wurtzite AlN with Zn on 16.7% of the cation sites and Ge on 16.7% of the cation sites, stress-free, one quasi-random Al32Zn8Ge8N48 cell by r²SCAN+rVV10 -> effective coordination number of N 3.9, mean bond length of N 1.898 Å
monoclinic (P21/c) HfO2 with Ta on 3.12% of the cation sites and N on 1.56% of the anion sites, stress-free, one quasi-random Hf31TaO63N cell by r²SCAN+rVV10 -> effective coordination number of N 3.6, mean bond length of N 2.114 Å
h-BN-like bulk Al₀.₇₅Sc₀.₂₅N (layers kept flat) with 6.25% of the cations replaced by Mg and 2.08% of the N atoms removed for charge compensation, σ = 0, single SQS configuration, Al₃₃Sc₁₂Mg₃N₄₇ by r²SCAN+rVV10 -> effective coordination number of N 4.6, mean bond length of N 1.999 Å
lithium- and hafnium-codoped wurtzite AlN, with 4.17% and 8.33% of cation sites occupied, respectively, σ = 0, single SQS configuration, Al₄₂Hf₄Li₂N₄₈ by r²SCAN+rVV10 -> effective coordination number of N 3.9, mean bond length of N 1.906 Å
Ga-substituted Al₀.₇₅Sc₀.₂₅N in the rocksalt structure (Ga cation-site fraction 33.3%), σ = 0, single SQS configuration, Al₂₀Ga₁₆Sc₁₂N₄₈ by r²SCAN+rVV10 -> effective coordination number of N 5.8, mean bond length of N 2.103 Å
h-BN-like bulk Al₀.₇₅Sc₀.₂₅N (layers kept flat) with 18.8% of the cations replaced by Mg and 6.25% of the N atoms removed for charge compensation, σ = 0, single SQS configuration, Al₂₇Sc₁₂Mg₉N₄₅ by r²SCAN+rVV10 -> effective coordination number of N 4.4, mean bond length of N 2.004 Å
magnesium and niobium co-doped GaN, rocksalt phase, at 8.33% and 4.17% of the cation sites, respectively, σ = 0, single SQS configuration, Ga₄₂Mg₄Nb₂N₄₈ by r²SCAN+rVV10 -> effective coordination number of N 5.9, mean bond length of N 2.111 Å
magnesium- and tantalum-codoped wurtzite AlN, with 4.17% and 2.08% of cation sites occupied, respectively, σ = 0, single SQS configuration, Al₄₅Mg₂TaN₄₈ by r²SCAN+rVV10 -> effective coordination number of N 4.0, mean bond length of N 1.895 Å
wurtzite Al0.75Sc0.25N with Y on 16.7% of the cation sites, (0001) film at -2% biaxial strain, one quasi-random Al28Sc12Y8N48 cell by r²SCAN+rVV10 -> effective coordination number of N 3.6, mean bond length of N 1.958 Å
wurtzite Al0.67Sc0.33N with Ga on 8.33% of the cation sites, stress-free, one quasi-random Al28Sc16Ga4N48 cell by r²SCAN+rVV10 -> effective coordination number of N 3.8, mean bond length of N 1.951 Å
magnesium- and hafnium-codoped wurtzite AlN, with 8.33% and 8.33% of cation sites occupied, respectively, (0001) film, -2% epitaxial strain, one Al₄₀Mg₄Hf₄N₄₈ SQS supercell by r²SCAN+rVV10 -> effective coordination number of N 3.9, mean bond length of N 1.896 Å
wurtzite Al0.67Sc0.33N with La on 16.7% of the cation sites, (0001) film at -2% biaxial strain, one quasi-random Al24Sc16La8N48 cell by r²SCAN+rVV10 -> effective coordination number of N 3.4, mean bond length of N 1.977 Å
wurtzite AlN with Zn on 16.7% of the cation sites and Ti on 16.7% of the cation sites, (0001) film at +1% biaxial strain, one quasi-random Al32Zn8Ti8N48 cell by r²SCAN+rVV10 -> effective coordination number of N 3.9, mean bond length of N 1.919 Å
zb-AlN:Mg,Ta with Mg on 16.7% and Ta on 8.33% of cation sites, σ = 0, single SQS configuration, Al₃₆Mg₈Ta₄N₄₈ by r²SCAN+rVV10 -> effective coordination number of N 3.8, mean bond length of N 1.917 Å
zinc blende Al0.83Sc0.17N with Y on 4.17% of the cation sites, stress-free, one quasi-random Al38Sc8Y2N48 cell by r²SCAN+rVV10 -> effective coordination number of N 3.8, mean bond length of N 1.929 Å
calcium- and tin-codoped wurtzite GaN, with 8.33% and 8.33% of cation sites occupied, respectively, σ = 0, single SQS configuration, Ga₄₀Ca₄Sn₄N₄₈ by r²SCAN+rVV10 -> effective coordination number of N 3.8, mean bond length of N 1.968 Å
Gd-substituted Al₀.₆₇Sc₀.₃₃N in the rocksalt structure (Gd cation-site fraction 2.08%), σ = 0, single SQS configuration, Al₃₁Sc₁₆GdN₄₈ by r²SCAN+rVV10 -> effective coordination number of N 5.7, mean bond length of N 2.103 Å
zb-AlN:Zn,V with Zn on 25% and V on 12.5% of cation sites, σ = 0, single SQS configuration, Al₃₀Zn₁₂V₆N₄₈ by r²SCAN+rVV10 -> effective coordination number of N 3.7, mean bond length of N 1.894 Å
gallium- and gadolinium-codoped wurtzite AlN, with 8.33% and 8.33% of cation sites occupied, respectively, σ = 0, single SQS configuration, Al₄₀Ga₄Gd₄N₄₈ by r²SCAN+rVV10 -> effective coordination number of N 3.8, mean bond length of N 1.911 Å
magnesium- and tantalum-codoped wurtzite AlN, with 25% and 12.5% of cation sites occupied, respectively, (0001) film, +2% epitaxial strain, one Al₃₀Mg₁₂Ta₆N₄₈ SQS supercell by r²SCAN+rVV10 -> effective coordination number of N 3.8, mean bond length of N 1.947 Å
wurtzite-type Al₀.₈₃Sc₀.₁₇N with gallium substituted on 16.7% of the cation sites, σ = 0, single SQS configuration, Al₃₂Sc₈Ga₈N₄₈ by r²SCAN+rVV10 -> effective coordination number of N 3.9, mean bond length of N 1.924 Å
Al₀.₇₅Sc₀.₂₅N, layered hexagonal, buckling suppressed by constraint, Ga dopant on 8.33% of cation sites, Al₃₂Sc₁₂Ga₄N₄₈ SQS supercell, one configuration, coherent with wurtzite (0001) at -1% biaxial strain by r²SCAN+rVV10 -> effective coordination number of N 3.3, mean bond length of N 1.855 Å
wurtzite AlN with Zn on 16.7% of the cation sites and Hf on 16.7% of the cation sites, stress-free, one quasi-random Al32Zn8Hf8N48 cell by r²SCAN+rVV10 -> effective coordination number of N 3.8, mean bond length of N 1.935 Å
Al₀.₆₇Sc₀.₃₃N, layered hexagonal, buckling suppressed by constraint, B dopant on 8.33% of cation sites, σ = 0, single SQS configuration, Al₂₈Sc₁₆B₄N₄₈ by r²SCAN+rVV10 -> effective coordination number of N 3.5, mean bond length of N 1.889 Å